DFT-r2SCAN gives tetragonal MgPd3Ga2 (P4/mmm, No. 123) a nearest neighbours (Pd–Ga) of 2.60 Å and a nearest neighbours (Mg–Pd) of 2.80 Å.
r2SCAN+rVV10 predicts that monoclinic Cs6Cd2O5 (Cm, No. 8) has an electron density of states mass of 0.46 m_e, an effective density of conduction states at 300 K of 7.7e+18 per cm³, a distance to the next conduction band of 1.13 eV, a hole mass of 6.6 m_e, a hole density of states mass of 9.5 m_e and an effective density of valence states at 300 K of 7.4e+20 per cm³.
r2SCAN+rVV10 predicts that C16H8F4I2N4 (P-1) has a mean Bader charge (C) of 0.31 e, a mean Bader charge (H) of 0.09 e, a mean Bader charge (N) of -0.88 e, a mean Bader charge (I) of 0.30 e and a mean Bader charge (F) of -0.69 e.
DFT-r2SCAN predicts that BaAlGe (P213) has a net magnetic moment of 0.00 μB/atom.